| compound | theory | remark | energy of the sextet relative to the quartet [kJ/mol] |
|---|---|---|---|
| gaseous FeBr | PBE0-D3(BJ) | a ground state's spin is unsure | -15.2 |